According to EAM (force field), CoCu₂Al₄ (#12) (biaxially strained by +1% in the (001) plane) (remark: doubtful: it relaxed to a cell whose proportions differ from the given one's by over 8%) has an average volume per atom of 14.7 Å^3/atom.
At the vdW-DF3-opt1 level, C₂H₄P₄ (#9) (at 3 gigapascals) shows an effective mass of electrons of 0.57 m_e.
At the DFT-PBEsol level, WMoCo (#44) shows a frequency of the lowest Γ-point optical mode (negative values denote imaginary frequencies) of 60.56 1/cm.
According to MACE-MPA-0 (machine-learned potential), BaAlO₃ (#221) has a K0 of 144 GPa.
According to DFT-PBEsol, CaAg₂S₂ (#164) (remark: doubtful) has a mean electronic dielectric constant ε∞ of 7.984 and a direction-averaged n(0) of 2.826.
At the DFT-r2SCAN level, Mg₃Cu₃P₄ (#215) shows an electronic density of states near the Fermi level (within about 0.2 eV) of 0.502 states/eV per atom.
According to MACE-MPA-0 (machine-learned potential), Nb₈Pd (#69) has a formation energy of -0.06 eV atom⁻¹.
At the DFT (LDA) level, FeIr₃ (#221) shows a magnetic moment per atom of 0.00 Bohr magnetons per atom.
According to AM05, MoCo₃Si₅ (#119) has an average volume per atom of 13.1 Å^3/atom.
At the BEEF-vdW level, Y₄SnN₅ (#87) shows a formation energy of -1.25 eV atom⁻¹.
According to Stillinger-Weber (force field), Hg₆S₄SeTe (#156) (uniaxially strained by -3% along [112̄0]) has an average volume per atom of 26.6 Å^3/atom.
According to DFT-r2SCAN, Cr₃VAl₄ (#123) has an electronic density of states near the Fermi level (within about 0.2 eV) of 0.500 states/eV per atom, a spin polarisation of the electronic states near the Fermi level of 23.69 % and a maximum spin magnetic moment on a single atom of 2.888 μB.
According to DFT-PBEsol, Si₅Ge₆C (#6) (at 3 gigapascals) has a calculated band gap of 0.00 eV.
At the PBEsol+DMFT level, Mn₆O (#162) (uniaxially strained by -0.75% along [112̄0]) shows a calculated band gap of 0.00 eV.
At the DFT-PBEsol level, YRu₂Zn₃ (#191) shows an average volume per atom of 16.1 Å^3/atom.
At the DFT (LDA) level, C₁₂H₈Br₂AuN₄ (#2) (remark: doubtful: it includes the strain energy of another functional's geometry) shows a formation energy of 0.02 eV atom⁻¹.